Simulation summary

| compound | symmetry | theory | shear modulus (Hill average) [GPa] | Young's modulus (Hill average) [GPa] | highest zone-centre vibration of the computed cell [cm⁻¹] | energy of mixing from MgTe and MgS in the P63mc structure [meV/atom] | Poisson's ratio (Hill average) | longitudinal speed of sound in a polycrystal [km/s] |
|---|---|---|---|---|---|---|---|---|
| Mg4Te3S | Cm | PET-OMAD-S (machine-learned potential) | 11.88 | 32.27 | 302.2 | 33.29 | 0.358 | 3.912 |